## reaction Mo((CH3)3CN)2(N(CH3)2)2* → Mo((CH3)3CN)2(N(CH3)2)* + N(CH3)2* on Mo(110) precovered with 9.1 NH per nm², lateral cell area: 1.75 nm²
r2SCAN+rVV10//rev-vdW-DF2 results
remark: the same calculation in rev-vdW-DF2 missed its lab check on clean surfaces' barriers; the layer rearranges into a higher form than its reference, and a lower one may exist; it binds differently on the clean surface
transition-state destabilisation relative to the clean surface, both energies referenced to the gas (positive = less stable): 3.73 eV

## reaction Ru(acac)3* → Ru(acac)2* + acac* on Ru(0001) precovered with 0.6 acac per nm², 1.59 nm² cell, acac: acetylacetonate
optB88-vdW//rev-vdW-DF2 results
remark: the same calculation in rev-vdW-DF2 missed its lab check on clean surfaces' barriers; the barrier may be too high, as the path starts above the reactants' lowest state; DFT didn't follow the whole path; the clean surface's value is doubtful
transition-state destabilisation relative to the clean surface, both energies referenced to the gas (positive = less stable): 0.60 eV